Task: estimate the HSE06 result for a neutral gallium antisite on the boron site (Ga<sub>B</sub>) in trigonal LaNi<sub>3</sub>GaB (space group No. 162) (36-atom cell, from the pure elements) (remark: doubtful: it includes the strain energy of another functional's geometry).
Answer: defect formation enthalpy ΔH<sub>f</sub> 0.98 eV

Q: What does PBEsol give for a tellurium-for-boron substitution (Te<sub>B</sub>) in AlB2-type tantalum diboride (1 in 16)?
A: The energy of substitution is 10.62 eV.

Task: estimate the PBEsol result for triclinic Sn<sub>3</sub>Ge<sub>4</sub> (space group No. 2).
Answer: DOS within ~0.4 eV of E<sub>F</sub> 0.088 states/eV per atom

Q: What does HSE06 give for a bismuth-for-germanium substitution (Bi<sub>Ge</sub>) in tetragonal Sc<sub>4</sub>Ge<sub>2</sub>O (space group No. 139) (1 in 10)?
A: The DOS within ~0.4 eV of E<sub>F</sub> is 0.595 states/eV per atom.

Q: What does vdW-DF3-opt1 give for the rhombohedral Rh<sub>3</sub>Al<sub>4</sub> (0001) surface (space group No. 166) (13.4 Å film)?
A: The DOS within ~0.2 eV of E<sub>F</sub> is 0.471 states/eV per atom.

Task: estimate the PBEsol result for the orthorhombic HfNiGe (010) surface (space group No. 62) (5.7 Å film).
Answer: vacuum work function 4.44 eV

Q: What does PBEsol give for monoclinic Li<sub>2</sub>BaCd<sub>2</sub>Ge<sub>2</sub> (space group No. 12)?
A: The DOS within ~0.4 eV of E<sub>F</sub> is 0.268 states/eV per atom.

Task: estimate the HSE06 result for the orthorhombic SrPdNiAl<sub>5</sub> (010) surface (space group No. 44) (10.8 Å film).
Answer: DOS within ~0.2 eV of E<sub>F</sub> 0.413 states/eV per atom

Q: What does PBEsol give for tetragonal Ti<sub>3</sub>NbNi<sub>4</sub> (space group No. 107)?
A: The v<sub>L</sub> (polycrystal) is 5.917 km s⁻¹, the polycrystalline transverse sound velocity is 2.908 km s⁻¹ and the elastic Debye temperature θ<sub>D</sub> is 410.0 K.

Q: What does rMS-RPBEl give for tetragonal In<sub>2</sub>Sb<sub>4</sub>O<sub>8</sub>BrCl (space group No. 139)?
A: The electron effective mass m* is 0.27 m_0.

Q: What does LDA give for a neutral tantalum vacancy defect (Vac<sub>Ta</sub>) (next to 4 Mo and 4 Ta) in rhombohedral Ta<sub>3</sub>Mo<sub>5</sub> (space group No. 160) (32-atom cell)?
A: The DOS within ~0.4 eV of E<sub>F</sub> is 0.675 states/eV per atom.

Task: estimate the r2SCAN result for tetragonal Sc<sub>4</sub>Bi<sub>4</sub>TeSe<sub>3</sub> (space group No. 107) (remark: doubtful: the cell and its end members may not have kept one structure).
Answer: E<sub>mix</sub> (ref. ScBiTe and ScBiSe, both P4/nmm) 14.08 meV/atom

Q: What does MS-PBEl give for rhombohedral Tl<sub>2</sub>InTiCl<sub>6</sub> (space group No. 148)?
A: The calculated largest E<sub>g</sub> near the Fermi energy is 1.496 eV and the calculated electronic gap between occupied and empty levels is 0.000 eV.

Task: estimate the r2SCAN result for Ag2SiSeTe2 (space group Cmc21).
Answer: electron effective mass m* 0.13 m_0

Q: What does PBEsol give for the monoclinic Ti<sub>2</sub>Pd<sub>5</sub> (001) surface (space group No. 15) (10.6 Å film)?
A: The DOS within ~0.2 eV of E<sub>F</sub> is 0.730 states/eV per atom.

Q: What does HSEsol give for a slab model of the (0001) surface of La<sub>2</sub>Pd<sub>6</sub>P (about 11 Å thick (on the ordered crystal's own axes)) (remark: doubtful: this k-mesh is coarse for a metal)?
A: The vacuum work function is 4.27 eV.

Task: estimate the r2SCAN result for monoclinic Y<sub>2</sub>CoS (space group No. 11).
Answer: volume per atom 21.3 A^3/atom

Q: What does LDA give for a neutral La vacancy defect in RbLaS2 (space group R-3m, no. 166) (supercell size: 28 atoms, reference: pure elements) (remark: doubtful: it includes the strain energy of another functional's geometry)?
A: The defect formation enthalpy ΔH<sub>f</sub> is 10.42 eV.

Task: estimate the WC result for the monoclinic V<sub>8</sub>Mo<sub>4</sub>Cr (100) surface (space group No. 12) (8.5 Å film) (remark: doubtful: it includes the strain energy of another functional's geometry).
Answer: surface energy σ 3.40 J/m^2

Task: estimate the r2SCAN result for a neutral oxygen vacancy defect (Vac<sub>O</sub>) (site 1 of 2) in monoclinic ScAuOSe (space group No. 4) (32-atom cell).
Answer: average nearest-neighbor outward relaxation at the defect site 0.051 angstrom and maximum change in position of a host atom 0.246 angstrom

Q: What does PET-OMat-S (machine-learned potential) give for monoclinic TiNb<sub>2</sub>SiGe<sub>5</sub> (space group No. 5)?
A: The compression modulus is 135 GPa.

Task: estimate the r2SCAN result for rhombohedral K<sub>3</sub>Na<sub>3</sub>Nb<sub>8</sub>P<sub>5</sub>O<sub>35</sub> (space group No. 155).
Answer: DOS within ~0.4 eV of E<sub>F</sub> 0.150 states/eV per atom

Task: estimate the AM05 result for the (010) surface of AuZn5 (space group P21/m) (8.0 Å film).
Answer: vacuum work function 3.49 eV

Task: estimate the r2SCAN result for the tetragonal Ti<sub>4</sub>AgAl<sub>5</sub> (110) surface (space group No. 123) (4.0 Å film).
Answer: calculated bandgap energy 0.00 eV

Q: What does PBEsol+DMFT give for a mercury-for-aluminum substitution (Hg<sub>Al</sub>) (8-fold site) in tetragonal MnIr<sub>2</sub>Al<sub>3</sub> (space group No. 123) (1 in 12)?
A: The largest long-lived d-shell local moment in the paramagnetic state is 2.510 μB and the largest instantaneous d-shell magnetic moment is 2.934 μB.

Q: What does LDA give for the (110) surface of Sr2ZnPBi (space group Cmc21) (8.5 Å film)?
A: The E<sub>vac</sub> − E<sub>CBM</sub> is 2.45 eV.

Q: What does LDA (VWN) give for 1T-TiSSe (remark: doubtful: the k-mesh, or the interpolation on it, may be too coarse)?
A: The DOS within ~0.2 eV of E<sub>F</sub> is 0.266 states/eV per atom.

Task: estimate the PBEsol result for the tetragonal LaAg<sub>2</sub>Si<sub>2</sub> (100) surface (space group No. 139) (8.5 Å film).
Answer: DOS within ~0.2 eV of E<sub>F</sub> 0.507 states/eV per atom

Task: estimate the PBEsol result for tetragonal LaRhSi<sub>3</sub> (space group No. 107).
Answer: DOS within ~0.4 eV of E<sub>F</sub> 0.341 states/eV per atom

Task: estimate the r²SCAN+D3(BJ) result for monoclinic Sb<sub>2</sub>Ga<sub>2</sub>STe<sub>5</sub> (space group No. 8).
Answer: DOS within ~0.4 eV of E<sub>F</sub> 0.184 states/eV per atom

Q: What does HSE06 give for a fluorine-for-oxygen substitution (F<sub>O</sub>) in rhombohedral Ag<sub>3</sub>CuO<sub>2</sub> (space group No. 166) (1 in 8)?
A: The calculated largest E<sub>g</sub> near the Fermi energy is 0.987 eV and the calculated electronic gap between occupied and empty levels is 0.000 eV.

Q: What does HSE06 give for the (100) surface of HfPdCu (space group I4mm) (8.4 Å film)?
A: The DOS within ~0.2 eV of E<sub>F</sub> is 0.541 states/eV per atom.